DFT results

AlN(10-10) (clean surface), etch step *AlBr + HBr(g) → *AlBr-Br + H (on 1 N) (HBr splitting its H-Br bond; once the site has reacted with 1 HBr), computational cell spanning 0.93 nm² in the surface plane / r2SCAN+rVV10 / calculated thin-slab bandgap (before the etch step, surface states included) 2.97 eV
an N dangling bond (backed by three Ga) near the interface of Al2O3 on Al0.25Ga0.75N(0001), 1.0 Å into the Al0.25Ga0.75N from interface 2, the N face, (000-1), of Al0.25Ga0.75N against Al2O3, total charge +1, reaction: among the atoms of N-H + H on an anion, a step that breaks N-H and O-H and forms N-H and O-H / HISS (remark: one path at one site in one model; a more direct path may be much lower; a higher saddle may be missing; more than one step, with one saddle converged; not checked against measurements) / Ea,fwd 2.35 eV / reverse barrier 2.35 eV
SiH2F(ads) → SiH2(ads) + F(ads) on the W(110) surface / r2SCAN+rVV10//rev-vdW-DF2 (remark: not checked against measurements) / ΔE_rxn (species adsorbed separately) 0.27 eV
zinc-blende GaAs (F-43m), vacancy of As, charge 0, spin 1/2, about Cs symmetry, nucleus: Ga with 4 As at 2.45 to 2.46 Å, 4.13 Å from the atom with the most spin / DD-PBE0 on HSE06 geometries (remark: this charge is never the stable one) / integrated spin magnetization in the atom's Voronoi volume 0.023 electrons
clean Ru(0001) surface, reaction [C3H7O]* + Ru(EtCp)2 → EtCp* + [C3H7O]Ru(EtCp) (Ru(EtCp)2 = bis(ethylcyclopentadienyl)ruthenium) at a full inhibitor layer of isopropanol (bound by iPrOH → C3H7O* + ½ H2; 3.8 per nm²), cell footprint 1.57 nm² / rev-vdW-DF2//r2SCAN+rVV10 (remark: not checked against measurements; the separated products may be too high) / reaction energy from the separated reactants to the separated products 1.89 eV
3.0×10²¹ cm⁻³ Sb-doped SiC (polytype 4H, P63mc, C-site dopant fraction 6.25%), neutral dopants periodically arranged on hexagonal sites (4 Si neighbors, symmetry 3m), undoped lattice constants from r2SCAN, SOC omitted / r2SCAN (remark: not checked against measurements; another form is close in energy, and other methods may prefer it; the conduction band edge is ill-defined) / shift on doping of the fourth-lowest level into which the conduction band edge splits (majority spin) 0.276 eV / spectral weight of the fourth-lowest level into which the conduction band edge splits (majority spin) 27 %
SiH2Cl2/Mo3Si(110) (Si-terminated) / rev-vdW-DF2 (remark: some starts fell apart, so it may be short-lived) / nearest surface Mo distance from adsorbate Si 2.59 Å / nearest-neighbour distance from adsorbate Si to surface Si 2.73 Å / nearest surface Mo distance from adsorbate H 1.82 Å / Cl-Si bond length of the adsorbed species 2.11 Å / Si-H bond length of the adsorbed species 1.70 Å
SiCl3N(C(CH3)(NCH(CH3)2))(CH(CH3)2) adsorbed on Si-terminated CoSi2(111) / r2SCAN+rVV10//rev-vdW-DF2 (remark: the same calculation in rev-vdW-DF2 missed its lab check; a lower, chelated state may have been missed) / adsorption energy E_ads (negative = bound) -0.41 eV / formation energy against CH4(g), NH3(g), SiH4(g), HCl(g) and H2(g) 4.09 eV
two-atom system of uncharged Se and Te in free space, lowest state found, E(AB) − E(A) − E(B) / scalar-relativistic ωB97M-V (remark: not checked against measurements) / pair interaction energy at an interatomic distance of 0.7 Å 874.4 eV / pair interaction energy at an interatomic distance of 0.8 Å 532.5 eV / pair interaction energy at an interatomic distance of 0.9 Å 327.4 eV / pair interaction energy at an interatomic distance of 1 Å 207.2 eV / pair interaction energy at an interatomic distance of 1.1 Å 135.1 eV / pair interaction energy at an interatomic distance of 1.2 Å 89.63 eV
Li2PdSb (F-43m) / RPBE / a-axis lattice constant 6.454 Å
supported Ru_6 cluster on bare RuAl(110), before reaction with the surface / r2SCAN+rVV10 (remark: this method missed its lab check; a larger cell may hold a lower, longer shape; the slab's magnetism may be an artefact) / energy of the heaped or upright form less the flat-lying form 0.68 eV
gas-phase dissociative electron attachment e⁻ + SiCl(OMe) → Si(OMe) + Cl⁻ / CCSD(T)//ωB97X-D3(BJ) (remark: not checked against measurements) / thermochemical reaction threshold ΔE(0 K) 1.09 eV
bare TiN(100), reaction Ru(chd)(CO)3 → C9H7O3Ru* + H* (by C-H scission, with the H going to the surface's N; Ru(chd)(CO)3 = tricarbonyl(1,3-cyclohexadiene)ruthenium), 1.16 nm² cell / RPBE//r2SCAN+rVV10 (remark: not checked against measurements) / energy change of reaction from isolated reactants to adsorbed products 2.08 eV
H–Ge(100)-2×1 (two H per dimer, one on each Ge), ordered monolayer of the alkyne C10H18 (Ge-H* + R-C≡CH → Ge-CH=CHR*, R = octyl), 3.13 molecules/nm², 1 per cell / optB88-vdW on rev-vdW-DF2 geometries (remark: this kind of calculation missed its lab check; such changes were mostly too negative) / surface-dipole contribution to the work function change on coating (vacuum-level step, no band bending) -0.78 eV
low quartz (SiO2), substitutional Mg on the Si site (Mg_{Si}), total magnetic moment 1 μB for q = +1 and 0 μB for q = 0 / HISS (remark: it has rearranged away from the named sites; the same atoms are lower as another defect; such values missed their lab check) / PL FWHM (0 K, electron capture, initial charge +1) 0.68 eV
a-TiO2 slab with 4.1 surface OH per nm², reaction C4H9S* → C4H8 + S* + H* at a full inhibitor layer of butanethiol (bound by BuSH + OH* → C4H9S* + H2O; 2.7 per nm²), cell footprint 1.46 nm² / transition-state theory on HSE06-D3(BJ)//r2SCAN+rVV10 (remark: r2SCAN+rVV10 missed its lab check on layers' densities and losses; one patch of a glass that a learned potential made; other bonds change too; the loss may only thin the layer; with estimated vibrations) / lg(r_net / s⁻¹) per site, competing pathways excluded, T = 150 °C -14.3 / lg(r_net / s⁻¹) per site, competing pathways excluded, T = 250 °C -9.2 / lg(r_net / s⁻¹) per site, competing pathways excluded, T = 350 °C -5.7 / lg(r_net / s⁻¹) per site, competing pathways excluded, T = 450 °C -3.1
β-Si3N4(0001) with 6.0 NH2 and 6.0 NH per nm², band of the bend of NH bonded to two Si (the highest in wavenumber of 3 such; one mode per cell) at the reacting site after the step Mo(CO)6 → Mo(CO)5* + CO, 1.5 nm² cell / r2SCAN+rVV10 (remark: not checked against measurements; the product may have lower forms) / infrared intensity I⊥ (per cell, field perpendicular to the surface plane) 9.6 km/mol
hydroxylated m-HfO2(-111) slab with 2.3 singly coordinated and 2.3 bridge-bonded OH groups per nm² of surface, C atom (in C6H16HfN2; bonded to 2 H, N and C; C-N 1.45 Å, C-C 1.52 Å) of the adsorbed product of the step O-H* + O-Hf(NEtMe)3* → (O)2Hf(NEtMe)2* + HNEtMe (earlier: Hf(NEtMe)4 binds at O-H and loses NEtMe as HNEtMe), at a coverage of 0.76/nm² / r2SCAN ΔSCF on r2SCAN+rVV10 geometries (remark: its lab check passed, but had no case like this; the product may have lower forms) / C 1s binding energy (referenced to the vacuum level of the adsorbate-free surface, calibrated to one measured line) 290.72 eV
3C-SiC, substitutional F on the C site (F_{C}), lowest-energy structure taken separately for each charge / HSE06 (remark: not checked against measurements) / CTL (+3/+2) referenced to the valence band edge, cell volume changed hydrostatically by -1.5% 1.110 eV / CTL (+3/+2) referenced to the valence band edge, cell volume changed hydrostatically by +1.5% 1.095 eV / (+3/+2) transition level above the valence band maximum under +2% biaxial (001) in-plane strain, for the lowest-energy orientation 0.932 eV / (+3/+2) charge transition level above the VBM at +1% strain under uniaxial stress along [110], most favorable defect orientation 1.067 eV
low-density non-crystalline InGaZnO4 (mass density 5.24 g/cm³), O atom (bonded to 1 In, 1 Ga and 1 Zn; 2.51 Å from the defect) at interstitial H (charge -1; as a hydroxyl; nearest metals Ga at 2.6 Å, In at 2.7 Å, In at 2.7 Å, In at 2.9 Å and Zn at 3.0 Å) / LAK on r2SCAN geometries (remark: such values missed their lab check; a learned potential made the glass; metals trap two of the electrons, and in HSE06 such forms are almost never as stable as charge +1; includes a lasting rearrangement of the glass) / ¹⁷O quadrupolar coupling constant C_Q 3.95 MHz
lithium-intercalated graphite (LiC6), monocrystalline, zero surface specularity, mean over crystallographic orientations / r2SCAN + a Boltzmann size-effect model (remark: not checked against measurements; its bulk resistivity comes from a calculation that missed its lab check) / electrical resistivity as a 5 nm thin film at 295 K 26.7 micro-ohm cm / electrical resistivity as a 10 nm thin film at 295 K 17.7 micro-ohm cm / electrical resistivity as a 20 nm thin film at 295 K 12.5 micro-ohm cm / electrical resistivity as a 50 nm thin film at 295 K 8.92 micro-ohm cm
gaseous Mo(EtCp)2H2, name: bis(ethylcyclopentadienyl)dihydridomolybdenum / binary-encounter-Bethe (BEB) theory on Hartree-Fock orbitals with an ωB97M-V threshold (remark: not checked against measurements; Hartree-Fock's electronic state may differ from DFT's) / total EI cross section (8 eV) 0.617 Å² / total EI cross section (10 eV) 1.56 Å² / total EI cross section (12 eV) 3.68 Å² / total EI cross section (15 eV) 7.49 Å² / total EI cross section (20 eV) 15.6 Å² / total EI cross section (30 eV) 27.4 Å²
otherwise H-terminated Si(001)-2×1, band of the rock of GeH3 bonded to Si (mixed with the rock of GeH3 bonded to Ge; motion of the slab's own bonds; 2 modes per cell) at the reacting site after the step Ge2H6(g) → GeH3* + GeH3* (at neighbouring atoms of two dimers in one row (bare Si and bare Ge)), cell covering 2.4 square nanometres / r2SCAN+rVV10 (remark: not checked against measurements; this method's intensities are noisy on Si and Ge, and weak ones by twofold or more; the product may have lower forms) / infrared intensity I⊥ (per cell, field perpendicular to the surface plane) 0.7 km/mol
wurtzite Al0.67Sc0.33N alloyed with B at 8.33% of the cation sites, (0001) film, in-plane biaxial strain +1%, a single quasi-random Al28Sc16B4N48 configuration / LDA (remark: not checked against measurements) / unit-cell parameter a 3.261 Å / c lattice parameter 4.761 Å
addition CrO2Cl2(g) + CH3OH(g) → CrO(CH3O)(OH)Cl2(g) / transition-state theory with Eckart tunneling on ωB97M-V//ωB97X-D3(BJ) (remark: not checked against measurements; may be far slower at low pressure) / decadic logarithm of the reaction rate constant in cm³ per molecule per second at 100 °C in the high-pressure limit -33.5 / decadic logarithm of the reaction rate constant in cm³ per molecule per second at 200 °C in the high-pressure limit -29.6 / decadic logarithm of the reaction rate constant in cm³ per molecule per second at 300 °C in the high-pressure limit -26.9 / decadic logarithm of the reaction rate constant in cm³ per molecule per second at 400 °C in the high-pressure limit -25.0
gaseous TiCp(OMe)3⁺, doublet, cation of: (cyclopentadienyl)trimethoxotitanium / ωB97X-D3(BJ) / min Hirshfeld ρ_spin(OMe) over individual ligands 0.00 / highest net spin population on one methoxy moiety from Hirshfeld partitioning 0.07
clean Mo(110) surface, band of the antisymmetric C-H stretch of CH3 bonded to C (2 modes per cell) at the reacting site after the step EtSH → SEt* + H* (EtSH dissociates at a bond to H), cell covering 1.1 square nanometres / rev-vdW-DF2 (remark: not checked against measurements; the product may have lower forms) / infrared intensity I⊥ (per cell, field perpendicular to the surface plane) 6.7 km/mol
Si–N hydrolysis (cluster: Si(CH2SiH3)(OH)2-NHSiH3, model for: SiCN, reagent and solvent: water), model with 3 extra explicit waters, reacting directly in pure water without forming an adduct / ωB97M-V/SMD//B3LYP-D4 (remark: this method missed its lab check; ωB97M-V's Si-N barriers are far below those from measured etch rates) / Gibbs free energy of activation ΔG‡ at 25 °C for the greatest climb from the reactants or any previously reached minimum 94.2 kJ mol⁻¹ / log10 k (Eyring, per bond, k in s⁻¹, 25 °C, pure water) -3.7
gas-phase dissociation TiF4(NCMe) → TiF4 + MeCN, NCMe: acetonitrile / r2SCAN-D4//ωB97X-D3(BJ) (remark: not checked against measurements) / BDE at 0 K 0.53 eV
ZB InP, vacant In site (Va_{In}), total magnetic moment 1 μB for q = -2 and 0 μB for q = -3 / HISS (remark: such values missed their lab check) / E(q = -2, Req of q = -3) − E(q = -2, Req of q = -2) 0.40 eV / Huang–Rhys S of the final charge state -2 after a vertical transition at the geometry of charge state -3 29 / effective vibrational quantum ħΩ at charge -2 along the generalized coordinate Q between charge states -2 and -3 13 meV / E(q = -3, Req of q = -2) − E(q = -3, Req of q = -3) 0.49 eV / Huang–Rhys S of the final charge state -3 after a vertical transition at the geometry of charge state -2 35 / effective vibrational quantum ħΩ at charge -3 along the generalized coordinate Q between charge states -2 and -3 13 meV
an isolated pair of neutral B and Co atoms, lowest electronic state found, spin-unrestricted / scalar-relativistic r2SCAN / excess of α over β electrons at an interatomic distance of 0.9 Å 0.00 / excess of α over β electrons at an interatomic distance of 1 Å 0.00 / excess of α over β electrons at an interatomic distance of 1.1 Å 0.00 / excess of α over β electrons at an interatomic distance of 1.2 Å 0.00 / excess of α over β electrons at an interatomic distance of 1.3 Å 2 / excess of α over β electrons at an interatomic distance of 1.4 Å 2
NiSi2 (Fm-3m), free-standing 0.38 nm thick (110) film, 2 atomic layers, 300 K, current along [001] / RPBE on rescaled r2SCAN geometries (remark: not checked against measurements) / conductance per unit width in the ballistic limit (Fermi energy shifted by -0.2 eV) 3.50 G₀/nm / conductance per unit width in the ballistic limit (Fermi energy shifted by -0.1 eV) 3.22 G₀/nm / conductance per unit width in the ballistic limit (Fermi energy shifted by +0.1 eV) 3.84 G₀/nm / conductance per unit width in the ballistic limit (Fermi energy shifted by +0.2 eV) 4.52 G₀/nm